Computed values

| Compound | Symmetry | System | Method | Remark | Result |
|---|---|---|---|---|---|
| theta-alumina | - | nitrogen on the oxygen site, on O bonded to 3 Al at 1.83 Å on average, magnetization 1 μB per cell at charge +2 and 0 μB per cell at charge +1, not the lowest-energy form at charge +1 | DD-r2SCAN | such barriers missed their lab check, and real ones can be far lower | Eb (Marcus), electron capture, q = +2 1.69 eV; Eb,p (classical, CC diagram, q = +1 before capture) 0.06 eV; ΔEb for h⁺ capture (Marcus), initial charge state +1 0.09 eV |
| Si2H6 on clean GaAs(110) | - | molecular adsorption, coverage 0.74 nm⁻² | HSE06-D3//r2SCAN+rVV10 | the same calculation in r2SCAN+rVV10 missed its lab check | adsorbate binding energy Eb (more negative = stronger binding) -0.84 eV |
| SiO2 on the polar faces of 4H-SiC | - | Si atom (bonded to 3 C at 1.90 to 1.95 Å and 1 Si at 2.51 Å; 1.9 Å from the defect's centre; 3.2 Å into the 4H-SiC from the interface at the Si face (0001) of 4H-SiC) at a C vacancy (charge -2; 1.3 Å into the 4H-SiC from the interface at the Si face (0001) of 4H-SiC) in a stack | HSE06 ΔSCF | atoms' shifts narrowly missed their lab check; one small model of the interface; the frozen core made Si's shifts 12% too large in test molecules | Si 2p BE shift (reference: mean peak position inside defect-free 4H-SiC) -1.88 eV |
| cuprite (cuprous oxide) | - | interstitial hydrogen atom, N↑ − N↓ equivalent to 0 μB at q = +1 and 1 μB at q = 0, higher-lying local minimum at q = 0 | DD-r2SCAN | - | (+1/0) level relative to the valence band maximum 1.22 eV; (+1/0) level's depth below the conduction band minimum 0.93 eV |
| RhH(CO)4···NH2 pre-reaction complex for gas-phase abstraction leading to Rh(CO)4 + NH3 | - | doublet state | PW6B95-D3(BJ)//ωB97X-D3(BJ) | not checked against measurements | relative enthalpy ΔH at 298 K (isolated reactants taken as zero) -7.4 kJ/mol |
| cation-terminated In0.5Ga0.5As(001)/Al2O3 heterostructure | - | O atom (bonded to 2 Al at 1.74 Å and 1 In at 2.17 Å; 3.9 Å from the defect's centre; 1.3 Å into the amorphous Al2O3 from the interface) at a Ga dangling bond (backed by two As and one O) with added Cl (charge 0; 0.1 Å into the In0.5Ga0.5As from the interface) in a stack | PBEsol ΔSCF on HSE06 geometries | atoms' shifts narrowly missed their lab check; one small model of the interface; the alloy is an ordered stand-in | O 1s binding energy shift relative to the average inside the defect-free amorphous Al2O3 -0.76 eV; O 1s binding energy shift due to initial-state effects, relative to the line averaged over the interior of the amorphous Al2O3 before the defect is introduced -0.11 eV; final-state term in ΔEB(O 1s), taking the interior mean of the defect-free amorphous Al2O3 as zero -0.65 eV |
| saddle-point geometry for B migrating into the stepped Ir(211) surface | - | 1.4 B/nm², most stable subsurface site at depth ≤ 2.15 Å ↔ most stable site at depth 2.15–4.3 Å | rev-vdW-DF2 | - | lower of the two B vibrational frequencies perpendicular to the path (host atoms fixed) 455 cm⁻¹; higher of the two B vibrational frequencies perpendicular to the path (host atoms fixed) 803 cm⁻¹ |
| NH-terminated TiN(111) (1 ML of NH on the sites of the next N layer) | - | C atom (in C4H13N2Si; bonded to 3 H and N; one of 4 alike) of the adsorbed product of the step N-H* + SiH(NMe2)3 → N-SiH(NMe2)2* + HNMe2, surface coverage 1.08 nm⁻² | RPBE ΔSCF on r2SCAN+rVV10 geometries | its lab check passed, but had no case like this; an idealized termination; the product may have lower forms; the hole is probably overscreened in this small cell | binding energy of the C 1s photoemission line (zero at the Fermi level, calibrated using one measured line) 286.82 eV |
| rutile GeO2 | P42/mnm | vacancy of Ge, net spin 1 μB at charge -3 and 0 μB at charge -4 | DD-r2SCAN | - | (-3/-4) level relative to the valence band maximum 2.75 eV; (-3/-4) level's depth below the conduction band minimum 2.25 eV |
| cubic Y2O3 | Ia-3 | Fe on Y's site, on the Y site with 6 O neighbours at a mean 2.28 Å, net spin 5 μB at charge 0 and 4 μB at charge -1 | hybrid DFT (HSE06) | such energies were too low in their lab check | vertical PL energy, conduction band electron captured by the defect at q = 0 1.14 eV; vertical defect-to-conduction-band transition energy, initial charge -1 3.60 eV |
| polar orthorhombic hafnium oxide | Pca21 | defect pair of lanthanum on the hafnium site and tantalum on the hafnium site, lowest-energy structure taken separately for each charge | DFT (r2SCAN) | the supercell may bias an open shell's anisotropy; not checked against measurements | change in formation energy per unit tensile biaxial strain in the (001) plane for charge state -1 with the Fermi level at the valence band maximum -246 meV/%; slope of defect formation energy vs. tensile strain, uniaxial stress along [100], charge -1, Fermi level at the valence band edge -60 meV/% |
| aqueous cleavage of the Sn-O bond of Sn(CH3)(OH)2-OSn(OH)2CH3 (a cluster model of a tin-oxo resist) by HF2⁻ with NH4⁺ | - | pathway with the new ligand coordinating to the metal first, 3 additional explicit waters, preformed etchant complex at 1 mol/L | PBE0-D3(BJ)/SMD//B3LYP-D4 | this method missed its lab check; the change with temperature is unreliable; the metal has fewer neighbors than in many solids, so may react far more easily than its film; the metal may hold too few waters; ωB97M-V's barriers on metals are below measured ones; forms with a further bridge, which can be much lower, were left out | per-bond log10 TST rate (rate in s⁻¹) for 1 M preassociated etchant at T = 80 °C 8.6 |
| CaF2(111) | - | ligand transfer F* + HBr → Br* + HF, which hands Br to a top Ca atom (originally bonded to 7 F), 1.52 nm² cell | ωB97M-V//r2SCAN+rVV10 | not checked against measurements | most strongly bound state energy found, relative to the isolated reactants -0.86 eV; E(separated products) − E(most strongly bound state found) 0.58 eV |
| amorphous indium gallium zinc oxide with an atomic ratio of In:Ga:Zn = 10:1:1 | - | In atom (bonded to 5 O; 3.64 Å from the defect) at an O vacancy (charge +2; the missing O was bonded to 2 In and 1 Zn; nearest metals Zn at 1.9 Å, In at 2.2 Å, In at 2.3 Å, In at 3.2 Å and In at 3.5 Å) | HSE06 on r2SCAN geometries | such values missed their lab check, which had only other elements; a learned potential made the glass | C_Q (e²qQ/h) of ¹¹⁵In -162 MHz |
| bare AlN(10-10) | - | Co atom (in C12H10Co2O6; bonded to 5 C, and to Al of the surface) of reacted dicobalt hexacarbonyl tert-butylacetylene (rearranged), coverage 0.59 per nm² | HSE06 ΔSCF on r2SCAN+rVV10 geometries | its lab check passed, but had no case like this; its calibration, in a metal, may not carry over; other products may be lower; less sure, as electrons probably drifted into a level that the hole pulls down; less sure for a transition metal in a compound | Co 2p3/2 BE (vs. E_vac of the adsorbate-free surface, one-point calibration to experiment) 785.84 eV |
| CaO in the rock-salt structure with Sr occupying 2 of the 16 Ca sites in the cell | - | one quasi-random cell, stress-free, space group Fmmm, pseudocubic axes a ≤ b ≤ c | DFT (LDA) | the same calculation in PBEsol on the r2SCAN+rVV10 structure missed its lab check | aa component of the electronic dielectric tensor 3.89; clamped-ion permittivity along the b axis 3.89; high-frequency dielectric constant along c 3.89 |
| β-Si3N4(0001) with mixed NH2 (6.0 per nm²) and NH (6.0 per nm²) termination | - | reaction N-H* + Cu(dmap)2 → N-Cu(dmap)* + Hdmap (first ligand exchange; dmap = 1-dimethylamino-2-propoxo), periodic surface cell, 1.50 nm² | RPBE//r2SCAN+rVV10 | not checked against measurements | adsorption energy before reaction (negative if bound) 0.53 eV; overall reaction energy, from separated reactants to separated products 0.70 eV; ΔE_rxn from the separated reactants to the separated products, at the most favourable site found 0.66 eV; pre-desorption reaction energy, from separated reactants to adsorbed products 1.89 eV; E_des of the gaseous product -1.18 eV |
| cubic carbon | Fd-3m | defect pair of substitutional beryllium and substitutional magnesium, charge 0, spin 1, about C3v symmetry, nucleus: C with 4 C at 1.54 to 1.55 Å, 2.52 Å from the atom with the most spin, mean of 3 alike | r2SCAN on HSE06 geometries | in a test radical the isotropic part was over 25% off the all-electron value | ¹³C Fermi contact term a 3.35 MHz; dipolar ¹³C hyperfine coupling constant T (A∥ = a_iso + 2T) -0.62 MHz |
| tetragonal tungsten disilicide | I4/mmm | osmium on the tungsten site | PBEsol on r2SCAN geometries | not checked against measurements; may not be converged with the cell's size | Os impurity formation energy, referenced to bulk Os and bulk W 0.84 eV |
| added W atom in organosilicate glass (SiCOH), methyl-to-silicon ratio 2:3 | - | charge state 0, averaged over the lowest-energy site in each cell | PBEsol on r2SCAN geometries | not checked against measurements; the glass is a bond-switching model; this method may prefer other sites | solution energy referenced to bulk W 5.17 eV; E_sol (ref. free W atom) -3.97 eV |
| reaction Ti(N(CH3)2)2Cl2* → Ti(CH3NCH2)(N(CH3)2)Cl2* + H* on Si-terminated C54-TiSi2(111) precovered with 8.8 Cl per nm² | - | cell cross-section 1.36 nm^2 | optB88-vdW//rev-vdW-DF2 | the same calculation in rev-vdW-DF2 missed its lab check on clean surfaces' barriers; the surface itself rearranges; the layer rearranges into a lower form than its reference; the barrier may be too high, as the path starts above the reactants' lowest state; counts from the reactant's rearranged layer; the top may be too high, as its layer is in a higher form than the reactant's; the search may have missed a lower arrangement of the layer; may include a further rebuilding of the surface | forward activation barrier from the adsorbed reactant 1.50 eV |
| magnesium oxide | - | defect pair of lithium on the magnesium site and a vacant oxygen site, charge 0, spin 1/2, about C4v symmetry, nucleus: Mg with 5 O at 2.03 to 2.09 Å, with the most spin | hybrid DFT (HSE06) | the isotropic part lacks core polarization | ²⁵Mg Fermi contact term a_iso -16.2 MHz; ²⁵Mg axial hyperfine parameter b (A∥ = a + 2b) -1.76 MHz |
| the gas-phase protolysis Ti(OH)3I + H2O → Ti(OH)4 + HI | - | - | transition-state theory with Eckart tunneling on r2SCAN-D4//ωB97X-D3(BJ) | the same calculation in ωB97M-V missed its lab check on rates | log10 of the high-pressure-limit rate constant (cm³ molecule⁻¹ s⁻¹) at 100 °C -14.2; log10 of the high-pressure-limit rate constant (cm³ molecule⁻¹ s⁻¹) at 200 °C -14.1; log10 of the high-pressure-limit rate constant (cm³ molecule⁻¹ s⁻¹) at 300 °C -14.0; log10 of the high-pressure-limit rate constant (cm³ molecule⁻¹ s⁻¹) at 400 °C -13.9 |
| an extra Hf atom in amorphous Ir45Ta55 | - | relaxed from the largest voids, mean over sites | PBEsol on r2SCAN geometries | not checked against measurements; a learned potential made the glass | solution energy referenced to bulk Hf 0.20 eV; solution energy at the transition state of the lowest-barrier hop (bulk Hf reference) 1.56 eV |
| an As vacancy near the interface of Al2O3 on Ga-terminated GaAs(001) | - | 1.7 Å into the GaAs from interface 1, the upper cation-terminated (001) face of GaAs against Al2O3, at a site bonded to 4 Ga | hybrid DFT (HSE06) | one site in one model; one charge is only metastable; the defect moves or rebonds away from this site; includes a wider rearrangement of the stack; not converged with the cell's size; this method missed its lab check | vertical charge transition level above the GaAs VBM (charge +3 → +2) -0.38 eV; ionic relaxation energy in charge state +2 after a vertical transition from charge state +3 0.05 eV; ΔQ between the relaxed geometries of charge states +3 and +2 1.8 amu^½ Å |
| cubic purple plague | Fm-3m | vacancy-mediated silicon diffusion, substitutional on the Al site, paired with V_Al | DFT (r2SCAN) | - | Q_Bader(Si), lowest-energy state 0.47 e; magnetic moment of the silicon atom in the minimum-energy configuration 0 Bohr magnetons; relaxation volume Ω_rel of the lowest-energy state -5.7 Å³; d_min(Si-Au) in the lowest-energy configuration 2.54 Å; d_min(Si-Al) in the lowest-energy configuration 3.01 Å |
| hexagonal ruthenium | P63/mmc | self-supporting film (orientation (10-10), thickness 1.17 nm), 10-atomic-layer film, two Ru-terminated surfaces, each with a first interlayer distance of 0.78 Å as cleaved, 8.7 H adatoms per nm² in an ordered array on the upper one | RPBE on rescaled r2SCAN geometries | this method missed its lab check on elements' work functions | (Φ_top + Φ_bottom)/2 4.83 eV |
| amorphous Ta48Si12C40 (a-Ta48Si12C40) | - | rapidly cooled from the melt, vibrations excluded | PBEsol + Kubo-Greenwood | the same calculation in r2SCAN missed its lab check on glasses; some light atoms bonded to each other; a learned potential made the glass | zero-temperature resistivity 204 micro-ohm cm |
| the reaction CHC* → C2* + H* on Al-terminated D023-ZrAl3(110) | - | - | harmonic transition-state theory on optB88-vdW//rev-vdW-DF2 | the same calculation in rev-vdW-DF2 missed its lab check on barriers | base-10 logarithm of the forward reaction rate constant in s⁻¹ at 200 °C 5.4; base-10 logarithm of the forward reaction rate constant in s⁻¹ at 300 °C 6.8; base-10 logarithm of the forward reaction rate constant in s⁻¹ at 400 °C 7.8; common logarithm of the rate constant of the back reaction in s⁻¹ per site, at 300 °C and unit coverages 8.3 |
| α-cristobalite SiO2(101) with 4.9 single silanols per nm² | - | reaction O-SiH2(NEt2)* + O3 → O-SiH(NEt2)(OOOH)* (oxidant's insertion; following O-H* + SiH2(NEt2)2 → O-SiH2(NEt2)* + HNEt2; the grafted Si is bonded to one O of the surface), 1.63 nm² cell | HSE06-D3(BJ)//r2SCAN+rVV10 | not checked against measurements; a lower path may exist; one determinant describes ozone poorly | transition-state energy relative to the adsorbed state 0.34 eV; transition-state energy relative to the separated reactants 0.16 eV; backward reaction barrier 3.79 eV |
| amorphous indium gallium zinc oxide with an atomic ratio of In:Ga:Zn = 1:3:6 | - | Ga atom (bonded to 4 O at 1.79 to 1.92 Å), quenched structure 8, no defects | DFT (r2SCAN) | such values missed their lab check; a learned potential made the glass | C_Q(⁷¹Ga) 15.9 MHz; quadrupole asymmetry parameter η 0.40 |
| amorphous indium gallium oxide with an atomic In:Ga ratio of 1:5 | - | O atom (neighbours Ga at 1.88 Å (which has 4 O), Ga at 1.98 Å (5 O), Ga at 2.18 Å (5 O)), undefected host, quenched structure no. 4, broadening width 1 eV, energies corrected to reproduce the experimental peak in ZnO | LAK with a full core hole on r2SCAN geometries | such values missed their lab check; a learned potential made the glass | O K-edge absorption onset at a cross section of 0.25 Mb 532.01 eV; intensity-weighted mean energy of the O K-edge absorption (528–548 eV) 538.23 eV; O K-edge NEXAFS peak position (1st of 3) 534.1 eV; E_peak (O K-edge XAS, 2nd of 3 peaks) 535.4 eV; photon energy at the 3rd of 3 O K-edge absorption maxima 539.9 eV |